Calculated properties

Within rev-vdW-DF2, Cl* on Si-precovered, Co/Si-terminated CoSi(100) (13.7 Si*/nm²) (surface cell area 1.17 nm²) is found to have a net Bader charge of the adsorbate of -0.74 e, an adsorbate-induced work function change of 0.34 eV and a harmonic ν_max of the adsorbate of 323 cm-1. the precursor complex in the gas-phase ligand metathesis of IrHF₅ with SiH₄ giving IrH₂F₄ and SiH₃F (quartet state) was studied in ωB97X-D3(BJ), where its S_rel (298 K, 1 bar, separated reactants as zero) equals -84.5 J/(mol K), its Σq_Hirshfeld (atoms of reactant 1) equals 0.03 e and its net spin population on the first reactant fragment equals 3.00. the bond-breaking step N₂H₄* → NH₂NH* + hydrogen adatom on molybdenum (321) with a preadsorbed CH₂CHCH₂ density of 2.7 nm⁻² (surface cell area 1.11 nm²) was studied in harmonic transition-state theory on optB88-vdW//rev-vdW-DF2 (remark: the same calculation in rev-vdW-DF2 missed its lab check on clean surfaces' barriers; any barrier to entering the layer is left out), where its log10 γ (reaction probability per gas-phase collision with the surface, no blocking by the layer, 300 °C) equals 0.0. One impact of a neutral 35 eV Ar atom on pristine amorphous Al₂O₃ surface (θ = 0°, aim point 0.1 Å from the topmost Al, impact parameter 0.10 Å to an Al 0.5 Å below the top and 1.69 Å to an O at the top, T = 0 K, depth positive below the host's top atom, negative above) was studied in r2SCAN molecular dynamics (remark: one trajectory, not a mean; a learned potential made the glass), where its distance from the impinging particle to its closest neighbor after 71.3 fs of simulation time equals 3.21 Å, its distance from the impinging particle to its closest neighbor after 95.1 fs of simulation time equals 3.18 Å and its distance from the impinging particle to its closest neighbor after 120.7 fs of simulation time equals 3.53 Å. Within r2SCAN meta-GGA, a S–Mn defect pair (S_N–Mn_Ga) in gallium nitride (net magnetization 3 μB (q = +2), 4 μB (q = +1)) (remark: the pair isn't bound at some charges; such values missed their lab check) is found to have an energy released on relaxing charge state +2 from the equilibrium geometry of charge state +1 to its own of 0.47 eV, a SHR in charge state +2, from the geometry of charge state +1 of 10, an effective phonon energy at charge +2, +2/+1 configuration coordinate of 37 meV, an energy released on relaxing charge state +1 from the equilibrium geometry of charge state +2 to its own of 0.56 eV, a SHR in charge state +1, from the geometry of charge state +2 of 12 and an effective phonon energy at charge +1, +2/+1 configuration coordinate of 39 meV. Within HSE06 hybrid DFT, Ta on Zr's site next to a vacancy of Zr in monoclinic ZrO2 (space group P21/c) (in its lowest form at each charge) (remark: not checked against measurements) is found to have a formation enthalpy change ΔHf of the defect (q = -3, EF = E_VBM) at -1.5% hydrostatic volumetric strain of 58 meV, a formation enthalpy change ΔHf of the defect (q = -3, EF = E_VBM) at +1.5% hydrostatic volumetric strain of -32 meV, a change in defect formation energy at -2% biaxial strain in the (001) plane for charge state -3, with the Fermi level at the VBM of 368 meV, a change in defect formation energy at +2% biaxial strain in the (001) plane for charge state -3, with the Fermi level at the VBM of -350 meV, a formation energy change ΔE_form at the VBM for defect charge -3 (uniaxial stress ∥ [100], -1% strain) of 126 meV and a formation energy change ΔE_form at the VBM for defect charge -3 (uniaxial stress ∥ [100], +1% strain) of -132 meV. Within LAK on r2SCAN geometries, an O atom (bonded to 1 In, 1 Ga and 2 Zn; 2.33 Å from the defect) at interstitial H (charge -1; as H on metal; nearest metals In at 1.9 Å, Ga at 1.9 Å, Zn at 2.0 Å, Ga at 3.1 Å and Ga at 3.3 Å) in a-InGaZnO (In:Ga:Zn = 1:3:2) (remark: such values missed their lab check; a learned potential made the glass; usually not the lowest form at this charge) is found to have a C_Q(¹⁷O) of -1.24 MHz. Within r2SCAN+rVV10, a vacancy of O at the head-to-tail 90° domain wall on (011) in polar orthorhombic (Pca21) HfO2 (a twin that exchanges b and c, by the operation (a,c,b), charge 0, defect at (0.25, 0.75, 0.25) of the non-polar parent's cell, O site 3-fold in one domain and 4-fold in the other, one defect per 74 Å² of wall, wall moving with oxygen staying in its cation tetrahedron) (remark: not checked against measurements) is found to have an activation energy for motion of an equal area of pristine domain wall of 0.069 eV. CoSi₂-on-CoSi₂(110) thermal ALD (Co/Si-terminated starting surface, Co(CO)₃(NO) pulse then Si₂H₆ pulse) (doses: 10 Pa for 2 s then 100 Pa for 10 s, with 5 s purges) was studied in a mean-field microkinetic model on RPBE//rev-vdW-DF2 (worse than guessing on published processes) (remark: this model missed its lab check; the model has no sink for the precursor's carbon, so any that stays limits growth; saturation is unsure, as dense layers rebuild the surface; no growth of CoSi2, with solid Si3N4 favoured; that may be false, as this functional puts deposition too far uphill; not yet steady), where its net growth per cycle (GPC) of Co at 100 °C equals 0.00 atoms/nm² and its net growth per cycle (GPC) of Si at 100 °C equals 0.0087 atoms/nm². Within HSE06 hybrid DFT, Ir on the Al site in aluminum nitride (charge -1, spin 3/2, about C3v symmetry, nucleus: N with 3 Al at 1.84 to 1.85 Å and 1 Ir at 2.14 Å, 2.14 Å from the atom with the most spin, mean of 3 alike) is found to have a ¹⁴N A-tensor eigenvalue of smallest magnitude of 4.48 MHz, a ¹⁴N A-tensor eigenvalue of intermediate magnitude of 4.51 MHz, a largest-magnitude principal component of the nitrogen-14 hyperfine interaction of 8.32 MHz and a core-polarization contribution to the ¹⁴N isotropic hyperfine coupling constant of -2.35 MHz. A Ga atom (bonded to 4 O and 1 H; to 5 O without the defect; 1.70 Å from the defect) at an O vacancy holding two H (charge 0; as two H on metals; the missing O was bonded to 1 In, 2 Ga and 1 Zn; nearest metals Ga at 1.7 Å, Zn at 1.8 Å, In at 2.2 Å, Ga at 3.1 Å and In at 3.7 Å) in a-InGaZnO (In:Ga:Zn = 2:1:1) was studied in LAK on r2SCAN geometries (remark: such values missed their lab check; a learned potential made the glass), where its ⁷¹Ga NMR quadrupolar coupling parameter C_Q equals 33.7 MHz. Hf(NH₃)I₄(a) → Hf(NH₂)I₄(a) + H(a) on HfN(100)-Hf/N was studied in r2SCAN+rVV10//rev-vdW-DF2 (remark: this method puts whole depositions too far uphill), where its ΔEr (each adsorbed species calculated separately) equals -0.66 eV. A Zn atom (bonded to 4 O; 2.66 Å from the defect) at an O vacancy holding two H (charge +2; as one H on metal and a hydroxyl; the missing O was bonded to 4 Zn; nearest metals Zn at 1.8 Å, Zn at 2.1 Å, Zn at 2.7 Å, Zn at 2.9 Å and Ga at 3.5 Å) in a-InGaZnO (In:Ga:Zn = 1:3:6) was studied in r2SCAN meta-GGA (remark: not checked against measurements; a learned potential made the glass; without the cell's charged background, about 0.2 eV higher per unit of positive charge; with the core hole its sign may differ), where its ΔEB(Zn 1s, initial state) with respect to the pristine-film Zn average equals 0.11 eV and its initial-state Zn 1s core-level binding energy shift relative to the same atom in the defect-free structure equals 0.17 eV. A vacancy–P defect pair (Vac_Si–P_Si) in low quartz (silica) (overall spin moment 1 μB when the defect charge is 0, 0 μB when it is -1, metastable arrangement when it is 0) was studied in HISS (remark: the carrier changes its orbital on the way; from an extrapolated curve; such barriers missed their lab check, and real ones can be far lower), where its classical hole trapping barrier from configuration-coordinate potential energy curves, defect charge -1 before capture equals 0.16 eV. Within r2SCAN with semicore states, an O atom (bonded to 3 Ga at 1.86 to 1.92 Å) (the lower in coupling of 2 such) in amorphous Ga₂O₃ (quenched, defect-free, sample ID 6) (remark: such values missed their lab check; a learned potential made the glass) is found to have a C_Q(¹⁷O) of 5.74 MHz. the reaction of HOCl with GeH(SiH₃)₃ in water to give HCl and GeH(SiH₃)₂(OSiH₃) (undissociated solutes at 1 mol L⁻¹ in pure water, no explicit solvent molecules) was studied in r2SCAN-D4/SMD//B3LYP-D4 (remark: checked against only a few measurements), where its Gibbs free energy of reaction at 25 °C equals -318.6 kJ/mol. gaseous GaMe3(NHMe2) (name: (dimethylamine)trimethylgallium) was studied in binary-encounter-Bethe (BEB) theory on G0W0 levels//ωB97X-D3(BJ) (remark: not checked against measurements), where its Maxwellian-averaged ionization rate coefficient at an electron temperature of 2 eV equals 6.3e-16 m³/s, its Maxwellian-averaged ionization rate coefficient at an electron temperature of 3 eV equals 4.8e-15 m³/s, its Maxwellian-averaged ionization rate coefficient at an electron temperature of 5 eV equals 3e-14 m³/s and its Maxwellian-averaged ionization rate coefficient at an electron temperature of 10 eV equals 1.6e-13 m³/s. the vapor-phase protonolysis Rh(C5H4Et)(CO)2 + N₂H₄ → Rh(NH₂NH)(CO)₂ + C5H5Et (EtCpH: 1-ethylcyclopentadiene) was studied in ωB97M-V//ωB97X-D3(BJ) (remark: this method missed its lab check on activation energies), where its enthalpy barrier at 298 K with respect to the free reactants on the singlet potential energy surface equals 122.9 kJ/mol. Within r2SCAN meta-GGA, a hydroxyl's O at interstitial H (charge -1; with two electrons trapped on metals) in a-InGaZnO (In:Ga:Zn = 2:3:1) (remark: such values missed their lab check; a learned potential made the glass; some sites may ionize in a larger cell; some sites aren't minima in HSE06; some sites include a lasting rearrangement of the glass; most sites are probably less stable than at charge +1) is found to have a site-averaged magnitude of C_Q for ¹⁷O (34 sites) of 5.53 MHz, a smallest absolute ¹⁷O quadrupole coupling constant C_Q among 34 sites of 3.54 MHz, a maximum magnitude of the ¹⁷O quadrupolar coupling constant C_Q over 34 sites of 8.14 MHz, a ¹⁷O C_Q magnitude std. dev. (1σ, 34 sites) of 0.93 MHz, a magnitude of the ¹⁷O quadrupole coupling constant C_Q (e²qQ/h), mean of 3 sites bonded to 2 Ga of 6.20 MHz and an absolute value of C_Q(¹⁷O), averaged over the 6 sites with 2 In + 1 Ga coordination of 5.41 MHz. A Hf–Ge defect pair (Hf_Y–Ge_Y) in bixbyite yttrium oxide (energetically preferred configuration in each charge state) was studied in r2SCAN meta-GGA (remark: the supercell may bias an open shell's anisotropy; not checked against measurements), where its lower bound over defect orientations of the formation energy change per unit tensile biaxial strain in the (001) plane, charge -1, Fermi level at VBM equals -67 meV/%, its largest (most positive) strain derivative of the formation energy among defect orientations, (001) biaxial tension, charge state -1, Fermi level at the valence band maximum equals 57 meV/%, its lowest slope of formation energy vs. tensile strain among defect orientations, uniaxial stress along [110], charge -1, Fermi level at the valence band maximum equals -54 meV/% and its max ∂E_form/∂ε for [110] uniaxial stress, tension positive, maximum taken over orientations, charge state q = -1, εF = VBM equals 68 meV/%. A vacancy–vacancy defect pair (Vac_C–Vac_C) in diamond (carbon) (charge -1, spin 1/2, about Cs symmetry, nucleus: C with 3 C at 1.50 Å, with the most spin, mean of 2 alike) was studied in r2SCAN on HSE06 geometries (remark: may be spin-contaminated), where its integrated spin magnetization in the atom's Voronoi volume equals 0.506 electrons. Within DFT (PBEsol), HfO₂ + 6.25 at.% Y + 6.25 at.% Ta (cation basis), orthorhombic Pbca, antipolar (in-plane cell vectors of the polar phase's (001) plane scaled by 0% biaxial strain, own orientation of lowest energy, one special quasi-random Hf₂₈Y₂Ta₂O₆₄ cell) (remark: not checked against measurements) is found to have a calculated bandgap energy (counting any defect levels) of 3.75 eV. Within PBEsol on rescaled r2SCAN geometries, a free-standing 1.46 nm thick (110) film of PtAl2 (space group Fm-3m) (7 atomic layers, 300 K, current along [1-10]) (remark: not checked against measurements) is found to have a ballistic conductance per unit width at E − EF = -0.2 eV of 12.1 G₀/nm, a ballistic conductance per unit width at E − EF = -0.1 eV of 12.9 G₀/nm, a ballistic conductance per unit width at E − EF = +0.1 eV of 13.1 G₀/nm and a ballistic conductance per unit width at E − EF = +0.2 eV of 13.5 G₀/nm. Within r2SCAN meta-GGA, a Te–Be defect pair (Te_Sb–Be_Ga) in gallium antimonide (energetically preferred configuration in each charge state) (remark: not checked against measurements) is found to have a relaxation volume in charge state 0 of -11.5 Å3, a slope of the defect formation energy versus biaxial strain in the (001) plane (tensile positive) for charge state 0 of 44 meV/% and a strain derivative of the defect formation energy under uniaxial tension along [110], charge state 0 of 21 meV/%. Within ωB97M-V/SMD//B3LYP-D4 with 12 explicit outer waters plus a DLPNO-CCSD(T) correction found without them, the aqueous equilibrium [Ta(C2H3O2)(OH)5]⁻ ⇌ [TaO(C2H3O2)(OH)4]²⁻ + H⁺ (ligand, in any protonation state: acetate) (remark: the same calculation in ωB97M-V/SMD missed its lab check; the method's mean absolute error on like measurements is 1.9 log units) is found to have an acid dissociation exponent at 25 °C of 6.0. Iridium on the silicon site at the undissociated 60° dislocation in cubic silicon (space group No. 227) (Burgers vector 1/2⟨110⟩, line along ⟨110⟩, glide plane (111), core structure: glide set, with a 5/7 ring and its core atoms paired along the line, one defect per 15.4 Å of line) was studied in r2SCAN meta-GGA (remark: this method missed its lab check), where its segregation energy to the dislocation with EF at VBM + 0.21 eV, sign chosen so that positive means attraction equals 0.71 eV and its segregation energy to the dislocation with EF at VBM + 0.34 eV, sign chosen so that positive means attraction equals 0.88 eV. Within r2SCAN-D4//ωB97X-D3(BJ), the exchange reaction MoOCl₃(g) + Zn(C₂H₅)₂(g) → MoO(C₂H₅)Cl₂(g) + Zn(C₂H₅)Cl(g) (remark: not checked against measurements) is found to have a heat of reaction ΔH at 298 K of -79.7 kJ/mol. Within RPBE//rev-vdW-DF2, adsorbed CCHCHCHCCC on Al/Ru-terminated RuAl(110) (remark: the same calculation in rev-vdW-DF2 missed its lab check) is found to have an E_f (vs. CH₄(g), H₂(g)) of 10.12 eV. Within r2SCAN on HSE06 geometries, Be on Si's site next to interstitial F in 4H-SiC (space group P63mc) (4H polytype, charge 0, spin 1/2, on the hexagonal site of Si, about Cs symmetry) is found to have a total net spin on beryllium atoms of 0.03 electrons, a total net spin on carbon atoms of 0.91 electrons, a total net spin on fluorine atoms of 0.03 electrons and a total net spin on silicon atoms of 0.03 electrons. Within r2SCAN meta-GGA, an O atom (neighbours Ga at 1.89 Å (which has 4 O), Ga at 1.94 Å (5 O), Ga at 1.95 Å (4 O); 3.29 Å from the defect) at an O vacancy (charge +2; the missing O was bonded to 1 In and 2 Ga; nearest metals Ga at 2.1 Å, Ga at 2.3 Å, In at 3.2 Å, In at 3.4 Å and Ga at 3.5 Å) in a-InGaZnO (In:Ga:Zn = 1:2:1) (remark: such values missed their lab check; a learned potential made the glass; the structure isn't a minimum in HSE06; includes a lasting rearrangement of the glass) is found to have a C_Q(¹⁷O) of 5.85 MHz and a quadrupolar asymmetry parameter ηQ of 0.51. A C–C defect pair (C_N–C_B) in c-boron nitride (energetically preferred configuration in each charge state) was studied in r2SCAN meta-GGA (remark: not checked against measurements), where its charge-state +1 relaxation volume, Fermi level pinned to the valence band edge equals 0.6 Å3, its relaxation volume at charge +1, Fermi level at the bottom of the conduction band equals 1.1 Å3, its lower bound over defect orientations of the formation energy change per unit tensile biaxial strain in the (001) plane, charge +1, Fermi level at VBM equals -56 meV/%, its largest (most positive) strain derivative of the formation energy among defect orientations, (001) biaxial tension, charge state +1, Fermi level at the valence band maximum equals -5 meV/%, its lowest slope of formation energy vs. tensile strain among defect orientations, uniaxial stress along [110], charge +1, Fermi level at the valence band maximum equals -33 meV/% and its max ∂E_form/∂ε for [110] uniaxial stress, tension positive, maximum taken over orientations, charge state q = +1, εF = VBM equals 12 meV/%. the aqueous cleavage of the Si-O bond of Si-OH at a corner of the cube Si8O12, whose other corners bear H (a cluster model of SiO2) by HF (3 further explicit waters, etchant at 1 mol/L, associative path) was studied in ωB97M-V/SMD//B3LYP-D4 (remark: this method missed its lab check), where its ΔEel(separated reactants → TS1, Si–F formation + 2 H transfers) equals -1.0 kJ/mol, its first-intermediate (adduct) electronic energy relative to the free reactants equals -9.5 kJ/mol, its Eel(TS2, 2 H transfers) − Eel(separated reactants) equals 6.2 kJ/mol, its electronic energy ΔE of intermediate 2 (adduct) referenced to the free reactants equals -20.6 kJ/mol and its electronic energy of TS3 (Si-O bond cleavage) relative to the separated reactants equals -19.8 kJ/mol.